crystal, symmetry, method, density ρ [g/cm3], ΔE vs. competing phases [meV atom⁻¹], cohesive energy (E_coh) [eV per atom]
Mg₁₈YLiSe₂₀, P3m1, r2SCAN+rVV10, 4.24, 22, 3.81